Computed values

At the r2SCAN+rVV10 level, Mg3TeSe2 (Cc, monoclinic) (remark: without LO-TO splitting) shows a highest Γ-point phonon frequency of 299 cm-1. At the r2SCAN+rVV10 level, C4H2KN3O (P2_1/c, monoclinic) (remark: without LO-TO splitting) shows a highest Γ-point phonon frequency of 3625 cm-1. According to r2SCAN+rVV10, GaBr2 (gallium dibromide) (Pnna, orthorhombic) (remark: without LO-TO splitting) has a highest Γ-point phonon frequency of 283 cm-1. At the r2SCAN level, Na3AgS2 (Ibam, orthorhombic) (remark: without LO-TO splitting) shows a highest Γ-point phonon frequency of 313 cm-1. According to r2SCAN, Ir4Si5 (P21/m) (remark: without LO-TO splitting) has a highest Γ-point phonon frequency of 486 cm-1. At the r2SCAN+U level, SrLaFeTiO6 (F-43m) (remark: has imaginary modes; without LO-TO splitting) shows a highest Γ-point phonon frequency of 820 cm-1. According to r2SCAN, SrCaAg2P2 (P-3m1) (remark: without LO-TO splitting) has a highest Γ-point phonon frequency of 252 cm-1. According to r2SCAN+U, BaSrNbWO6 (F-43m, cubic) (remark: has imaginary modes; without LO-TO splitting) has a highest Γ-point phonon frequency of 752 cm-1. According to r2SCAN, Ca2AlTaO6 (P21/c) (remark: without LO-TO splitting) has a highest Γ-point phonon frequency of 851 cm-1. According to r2SCAN, AgMg2AlS4 (I-42m) (remark: without LO-TO splitting) has a highest Γ-point phonon frequency of 436 cm-1. According to r2SCAN+U, quadruple perovskite YCu3Fe4O12 (Im-3) (remark: without LO-TO splitting) has a highest Γ-point phonon frequency of 609 cm-1. At the r2SCAN+rVV10 level, WO2F2 (tungsten difluoride dioxide) (Cmcm, orthorhombic) (remark: without LO-TO splitting) shows a highest Γ-point phonon frequency of 834 cm-1. At the r2SCAN+U level, Ba2MnO4 (I4/mmm, tetragonal) (remark: without LO-TO splitting) shows a highest Γ-point phonon frequency of 488 cm-1. At the r2SCAN+rVV10 level, Sr2Ca2As2O (I4/mmm, tetragonal) (remark: without LO-TO splitting) shows a highest Γ-point phonon frequency of 389 cm-1. According to r2SCAN, β′-Mg9Si5 (remark: without LO-TO splitting) has a highest Γ-point phonon frequency of 348 cm-1. At the r2SCAN level, ordered In1.5Ga0.5O3 (Cmc2_1, orthorhombic) (remark: has imaginary modes; without LO-TO splitting) shows a highest Γ-point phonon frequency of 692 cm-1.